compound & system & method & remark & core-level Zr 3d5/2 binding-energy shift (relative to the substrate's own line) [eV] \\
\hline
bare monoclinic ZrO2(-111) & Zr atom (bonded to 4 N, and to 2 O of the surface) of intact adsorbed Zr(NEtMe)4, coverage 0.75 per nm² & HSE06 ΔSCF on r²SCAN+rVV10 geometries & its lab check passed, but had no case like this; less sure for a transition metal in a compound & -1.10 \\